First-principles data

Compound, System, Theory, Remark, IR intensity per cell summed over both in-plane directions [km/mol]
otherwise H-covered Si(110), "band of the bend of SiH bonded to three Si (4 modes per cell) beside the reacting site before the step PH3(g) → PH2* + H* (at two bonded surface atoms (bare Si and bare Si)), 1.3 nm² cell", GGA-PBEsol, "not checked against measurements; rough, from few k-points", 1100